{"compound": "HfZr", "space_group": "P-6m2", "system": "(11-20) surface, 6.3 Å film", "method": "DFT-PBEsol", "surface energy [J/m2]": 1.95}
{"compound": "BiAl4As2Sb", "space_group": "R3m", "method": "DFT-PBE", "calculated E_gap [eV]": 0.00}